| Crystal | Space group | Case | Method | Remark | Core-level Cl 2p binding-energy shift (relative to Cl on O's site at charge +1) [eV] |
|---|---|---|---|---|---|
| Cu2O | Pn-3m | Cl on O's site next to a vacancy of Cu, charge 0, atom: Cl with 3 Cu at 2.15 Å, part of the defect | HSE06 ΔSCF on r²SCAN geometries | such values missed their lab check, which had only other elements | -1.69 |